Pt3Rh3IrFe2 (Cm, #8), ε_biax = +0.5% in the (010) plane by DFT (PBEsol) (remark: not the ground state) => longest Rh bond length in the first coordination shell 2.749 angstrom, relative change in the (010) interplanar spacing -0.565 %
Rh5Cu2 (Immm) by r2SCAN meta-GGA => longest Rh bond length in the first coordination shell 2.685 angstrom
Ru5Rh (C2/m), +1.2% biaxial strain in the (001) plane by r2SCAN meta-GGA => longest Rh bond length in the first coordination shell 2.734 angstrom, relative change in the (001) interplanar spacing -0.880 %
Sn3Rh5 (Cmmm, #65), ε_biax = -3.6% in the (001) plane by r2SCAN meta-GGA => longest Rh bond length in the first coordination shell 3.011 angstrom, relative change in the (001) interplanar spacing 3.679 %
Rh2Ta (Cmmm, #65), ε_biax = -0.75% in the (100) plane by r2SCAN meta-GGA => longest Rh bond length in the first coordination shell 2.844 angstrom, relative change in the (100) interplanar spacing 0.825 %
Fe2RhOsLa4Si8 (Cm, #8), ε_biax = +0.5% in the (001) plane by r2SCAN meta-GGA => longest Rh bond length in the first coordination shell 2.392 angstrom, relative change in the (001) interplanar spacing -0.423 %
RhCr (Pmma, #51) by r2SCAN meta-GGA => longest Rh bond length in the first coordination shell 2.736 angstrom
RhLaCd2 (Cmcm, #63), under uniaxial strain of +1% in the [010] direction by r2SCAN meta-GGA => longest Rh bond length in the first coordination shell 3.193 angstrom, strain averaged over the two transverse directions -0.259 %